DFT results

crystal	symmetry	system	theory	remark	change in the relaxed work of separation per Al atom (its segregation energy from the crystal to the new surface, negative if it embrittles) [eV]	relative change in the relaxed work of separation (from the pure crystal's) [%]	relaxed work of separation (both faces together) [J/m²]
RuAl	Pm-3m	cleavage through a sheet of Al on Ru sites in the (110) plane, 1.99 Al per nm² or 1 per 4 primitive cells of the plane, neutral cell, cut between atomic planes 2.11 Å apart, with Ru and Al outermost on both sides	r2SCAN	not checked against measurements; r2SCAN probably overstates the clean faces' magnetism	-0.99	-6.5	4.55